Simulation summary

YRuSi (space group Pnma, No. 62), (010) surface plane, 8.6 Å thin film by r2SCAN+rVV10 (remark: doubtful: it includes the strain energy of another functional's geometry) → surface energy 1.9 J/m²
Pb2HgS3 (space group C2/m, No. 12), (010) surface plane, 14.8 Å thin film by hybrid DFT (HSE06) → surface energy 0.2 J/m²
Ti2NiAl3 (space group P63/mmc, No. 194), (10-10) surface plane, 4.4 Å thin film by r2SCAN+SOC (remark: doubtful: it includes the strain energy of another functional's geometry) → surface energy 1.9 J/m²
Cs2PbF2Cl2 (space group I4/mmm, No. 139), (100) surface plane, 7.3 Å thin film by hybrid DFT (HSE06) → surface energy 0.2 J/m²
TaCo2In (space group Fm-3m, No. 225), (110) surface plane, 6.4 Å thin film by DFT (PBEsol) → surface energy 2.0 J/m²
Sc4Au2CuGa (space group R-3m, No. 166), (11-20) surface plane, 11.7 Å thin film by DFT (r2SCAN) → surface energy 1.3 J/m²
BaAu3Si (space group R3m, No. 160), (11-20) surface plane, 13.5 Å thin film by DFT (PBEsol) (remark: doubtful: the cells may differ in a second way, such as a distortion that only some of them made, so their differences needn't come from the stated change) → surface energy 0.9 J/m²
TiV2Mo (space group F-43m, No. 216), (110) surface plane, 8.6 Å thin film by DFT (LDA) (remark: doubtful: it includes the strain energy of another functional's geometry) → surface energy 2.6 J/m²